Simulation summary

At the PBE0-D3(BJ)/SMD//B3LYP-D4 level, O-attack of NH2OH on the Si–N bond of Si(NH2)2(OH)–NHSiH3 (Si3N4 cluster model) in aqueous solution, cleaving that bond (3 additional explicit water molecules, 1 M etchant, associative mechanism) (remark: this method missed its lab check; in ωB97M-V/SMD it lies below a neighboring minimum, so is no barrier from that side) shows a relative Gibbs energy of the third transition state (hydrogen transfer, 25 °C, separated reactants = 0) of 39.6 kJ/mol.
At the ωB97M-V/SMD//B3LYP-D4 level, the aqueous cleavage of the Ti-O bond of Ti(OH)3-OTi(OH)3 (a cluster model of TiO2) by acetic acid (3 further explicit waters, etchant at 1 mol/L, a path on which the metal first binds the new group) (remark: this method missed its lab check; no saddle was found, so a constrained structure stands in for it; includes the metal's uptake of water; the metal may hold too few waters; forms with a further bridge, which can be much lower, were left out) shows a free energy at 25 °C of the third activated complex (cleavage of the Ti-O bond) with the separated reactants taken as zero of 19.3 kJ/mol.
At the LC-ωPBE-D3(BJ)/SMD//B3LYP-D4 level, aqueous-phase B–O bond scission by H2O, assisted by H3PO4, in the B(OH)F–OSi(OH)3 cluster model of borosilicate glass (3 additional explicit water molecules, 1 M etchant, associative mechanism) (remark: this method missed its lab check) shows a relative Gibbs energy of the third transition state (hydrogen transfer, 25 °C, separated reactants = 0) of 27.3 kJ/mol and a relative free energy ΔG of the adduct INT3 at 25 °C with the separated reactants as reference of 21.2 kJ/mol.
According to ωB97M-V/C-PCM//B3LYP-D4, the aqueous reaction Si(NH2)2(OH)-NHSiH3 + OH⁻ (Si–N scission, SiN_x cluster model) (4 additional explicit water molecules, 1 M etchant, associative mechanism) (remark: this method missed its lab check; in ωB97M-V/SMD it lies below a neighboring minimum, so is no barrier from that side) has a relative Gibbs energy of the third transition state (hydrogen transfer, 25 °C, separated reactants = 0) of 49.7 kJ/mol, a relative Gibbs energy of TS4 (hydrogen transfer, 25 °C, separated reactants taken as zero) of 50.4 kJ/mol and a Gibbs energy change from the isolated reactants to the fifth transition state (H transfer) at 25 °C of 43.8 kJ/mol.
According to ωB97M-V/C-PCM//B3LYP-D4, Si-N bond breaking by H2O (NH3-assisted, aqueous, Si3N4 cluster model Si(NH2)(OH)2-N(SiH3)2) (3 additional explicit water molecules, 1 M etchant, associative mechanism) (remark: this method missed its lab check; in ωB97M-V/SMD it lies below a neighboring minimum, so is no barrier from that side) has a relative Gibbs energy of the third transition state (hydrogen transfer, 25 °C, separated reactants = 0) of 62.8 kJ/mol and a G(TS4) − G(separated reactants) for Si–N cleavage with H transfer at 25 °C of 68.7 kJ/mol.
At the LC-ωPBE-D3(BJ)/SMD//B3LYP-D4 level, HF-mediated aqueous cleavage of the Si-O bond of SiF-O at one corner of the Si6O9 triangular-prism cluster, on its lateral edge, with H at the remaining corners (SiO2 model) (3 additional explicit water molecules, 1 M etchant, associative mechanism) (remark: this method missed its lab check; in ωB97M-V/SMD it lies below a neighboring minimum, so is no barrier from that side) shows a relative Gibbs energy of the third transition state (hydrogen transfer, 25 °C, separated reactants = 0) of 45.8 kJ/mol.
According to ωB97M-V/SMD//B3LYP-D4, the cleavage of the Si–O bond in Si(OH)3-OH by aqueous H2PO4⁻ (3 additional explicit water molecules, 1 M etchant, associative mechanism) (remark: this method missed its lab check) has a free energy at 25 °C of the third activated complex (cleavage of the Si-O bond) with the separated reactants taken as zero of 52.0 kJ/mol.
According to r2SCAN-D4/SMD//B3LYP-D4, the aqueous cleavage of the Ge-O bond of GeF3-OSi(OH)3 (a cluster model of a silicate of Ge) by HCl (3 further explicit waters, etchant at 1 mol/L, its parts already together, associative path) (remark: this method missed its lab check; in ωB97M-V/SMD it lies below a neighboring minimum, so is no barrier from that side) has a relative Gibbs energy of the third transition state (hydrogen transfer, 25 °C, separated reactants = 0) of -42.5 kJ/mol and a relative Gibbs energy of TS4 (hydrogen transfer, 25 °C, separated reactants taken as zero) of -29.9 kJ/mol.
According to LC-ωPBE-D3(BJ)/SMD//B3LYP-D4, the aqueous cleavage of the Si-N bond of Si(NH2)(OH)2-NH2 (a cluster model of silicon nitride) by water (helped by H3PO4) (3 further explicit waters, etchant at 1 mol/L, associative path) (remark: this method missed its lab check) has a free energy at 25 °C of the third activated complex (cleavage of the Si-N bond) with the separated reactants taken as zero of -30.3 kJ/mol.
At the LC-ωPBE-D3(BJ)/SMD//B3LYP-D4 level, Si–O bond cleavage in Si(OH)2F-OH by H3PO4 with H3O⁺ in aqueous solution (reactants plus 3 explicit H2O, preformed etchant complex conc. 1 M, associative mechanism) (remark: this method missed its lab check) shows a free energy at 25 °C of the third activated complex (cleavage of the Si-O bond) with the separated reactants taken as zero of 46.9 kJ/mol and a ΔG of the product complex vs. separated reactants (25 °C) of 21.9 kJ/mol.
According to r2SCAN-D4/SMD//B3LYP-D4, HF attack on a Si(OH)2F-GeH3 cluster representing SiGe with Si–Ge bond rupture in aqueous medium (3 additional explicit water molecules, 1 M etchant, associative mechanism) (remark: this method missed its lab check; in ωB97M-V/SMD it lies below a neighboring minimum, so is no barrier from that side) has a TS3 Gibbs energy vs. free reactants (2 H transfers, 25 °C) of 25.4 kJ/mol.
At the DLPNO-CCSD(T)/CBS//B3LYP-D4 plus ωB97M-V/SMD solvation level, the aqueous cleavage of the Si-Si bond of SiHF2-SiH3 (a cluster model of silicon) by F⁻ with NH4⁺ (3 further explicit waters, etchant at 1 mol/L, its parts already together, associative path) (remark: this method missed its lab check; in ωB97M-V/SMD it lies below a neighboring minimum, so is no barrier from that side) shows a TS3 Gibbs energy vs. free reactants (2 H transfers, 25 °C) of 42.6 kJ/mol.